Computed values

## Ni (space group Fm-3m, #225), [011]-oriented step edge on the (100) face, 1 ML high, unreconstructed
PBEsol results
remark: the same calculation in r2SCAN+rVV10 missed its lab check
line energy of an isolated step (extrapolated from terraces 3.7 to 13.5 Å wide): 84.7 meV/Å